Calculated properties

GaNi₅Ir₂ [#69], Zn-on-Ga substitution (Zn_Ga), sublattice concentration 1/4 by DFT (r2SCAN) → ΔE_sub 0.51 eV
ZrOTe [P4/nmm], Se substituting for Te, 1 in 8 by r2SCAN+D3(BJ) → ΔE_sub -0.75 eV
Ga₅MoSc₂ [#107], Zr-on-Sc substitution (Zr_Sc), sublattice concentration 1/8 by N12 (remark: doubtful: it includes the strain energy of another functional's geometry) → ΔE_sub 0.15 eV
NiBaGe [#62], Si-on-Ge substitution (Si_Ge), sublattice concentration 1/8 by hybrid DFT (HSE06) → ΔE_sub 0.08 eV
InPd₃ [#221], Nb-on-In substitution (Nb_In), sublattice concentration 1/8 by optB88-vdW (remark: doubtful: it includes the strain energy of another functional's geometry) → ΔE_sub -0.91 eV
In₃Sc₂YN₆ [#123], Zr-on-Y substitution (Zr_Y), sublattice concentration 1/4 by PET-OMat-S+D3(BJ) (machine-learned potential) → ΔE_sub -0.92 eV
VTe2 [P-3m1], Sn substituting for V, 1 in 9 by r2SCAN+rVV10 (remark: doubtful: it includes the strain energy of another functional's geometry) → ΔE_sub 0.85 eV
Al₄Ga₄N₇P [#6], Pb-on-Al substitution (Pb_Al) (site 1 of 4), sublattice concentration 1/8 by DFT (PBEsol) → ΔE_sub 5.12 eV
In₃Se₄ [#166], Na-on-In substitution (Na_In) (6-fold site), sublattice concentration 1/12 by rVV10 (remark: doubtful) → ΔE_sub -1.06 eV
Pd₄Lu₃ [#148], Au-on-Pd substitution (Au_Pd) (site 2 of 3), sublattice concentration 1/16 by DFT (r2SCAN) → ΔE_sub 0.26 eV
Bi₄Sr₈OF₂ [#139], Ge-on-Bi substitution (Ge_Bi) (14-fold site), sublattice concentration 1/8 by BEEF-vdW (remark: doubtful: it includes the strain energy of another functional's geometry) → ΔE_sub 1.64 eV
Ga₂Au₂Ba [#129], Al-on-Ga substitution (Al_Ga) (4-fold site), sublattice concentration 1/16 by DFT (r2SCAN) → ΔE_sub -0.04 eV
CoAlSi [P21/m], Cu substituting for Co, 1 in 12 by hybrid DFT (HSE06) → ΔE_sub 0.95 eV
cubic zirconium vanadate [#205], In-on-Zr substitution (In_Zr), sublattice concentration 1/4 by hybrid DFT (HSE06) → ΔE_sub 9.11 eV
ordered PbS₀.₅Se₀.₅ [#47], Cl-on-Se substitution (Cl_Se) (site 2 of 2), sublattice concentration 1/6 by r2SCAN+SOC → ΔE_sub -0.44 eV
Zn₃Cd₃SeTe₅ [#1], In-on-Cd substitution (In_Cd) (site 2 of 3), sublattice concentration 1/6 by PET-OMAD-S (machine-learned potential) → ΔE_sub 0.42 eV
wurtzite-derived Mg₂PN₃, Bi-on-P substitution (Bi_P), sublattice concentration 1/8 by PBEsol+D3(BJ) (remark: doubtful: it includes the strain energy of another functional's geometry) → ΔE_sub 6.98 eV
ordered In₁.₅Ga₁.₅BAs₄ [#6], Zn-on-In substitution (Zn_In) (site 1 of 3), sublattice concentration 1/6 by DFT (r2SCAN) → ΔE_sub 0.12 eV
Bi₂Si₃O₉ [#176], Rh-on-Bi substitution (Rh_Bi), sublattice concentration 1/4 by hybrid DFT (HSE06) → ΔE_sub 3.24 eV
NbTe4 [C2/c], Ba substituting for Nb, 1 in 6 by DFT (r2SCAN) (remark: doubtful: it includes the strain energy of another functional's geometry) → ΔE_sub -0.60 eV
W2MoS5Te [P3m1], P substituting for S (site 2 of 5), 1 in 20 by r2SCAN+D3(BJ) → ΔE_sub 1.65 eV
MoTa₃As₄P₄ [#8], Nb-on-Ta substitution (Nb_Ta) (next to 5 As, 3 P and 3 Ta), sublattice concentration 1/9 by PET-OMat-S (machine-learned potential) → ΔE_sub -0.11 eV
RuN2 [Pnnm], W substituting for Ru, 1 in 8 by optPBE-vdW → ΔE_sub -0.53 eV
CuGa3Al2O8 [Imm2], N substituting for O (next to 2 Al and 2 Ga), 1 in 16 by r2SCAN+rVV10 → ΔE_sub 2.68 eV
TiMnPtAl [F-43m], V substituting for Ti, 1 in 8 by AM05 (remark: doubtful: it includes the strain energy of another functional's geometry) → ΔE_sub 1.04 eV
ordered Ga₀.₃₇₅Al₀.₆₂₅P₀.₅As₀.₅ [#1], Si-on-Ga substitution (Si_Ga) (site 3 of 3), sublattice concentration 1/6 by PET-OMAD-S (machine-learned potential) → ΔE_sub 0.58 eV
Al₃AgCo [#156], Sn-on-Al substitution (Sn_Al) (8-fold site), sublattice concentration 1/18 by GAM → ΔE_sub -0.27 eV
AlB2-type YB2 [P6/mmm], Ir substituting for Y, 1 in 8 by DFT-LDA → ΔE_sub 1.33 eV
hexagonal tungsten disilicide [#180], La-on-W substitution (La_W), sublattice concentration 1/9 by SevenNet-0 (machine-learned potential) → ΔE_sub 0.90 eV
Cu₃AsS₄ [#31], Co-on-As substitution (Co_As), sublattice concentration 1/4 by DFT (r2SCAN) → ΔE_sub -0.28 eV
Ir₃Ru [#194], Ni-on-Ir substitution (Ni_Ir), sublattice concentration 1/18 by MACE-MPA-0 (machine-learned potential) → ΔE_sub 0.11 eV
Ag₂PdMg₄ [#166], Cd-on-Ag substitution (Cd_Ag), sublattice concentration 1/8 by mBEEF (remark: doubtful: it includes the strain energy of another functional's geometry) → ΔE_sub 0.28 eV